Simulation summary

| Compound | Symmetry | Case | Functional | Share of the equilibrium shape on {311} [%] |
|---|---|---|---|---|
| ScZr3N4 | Pm-3m, #221 | face: (3 1 1) | r2SCAN | 0.0 |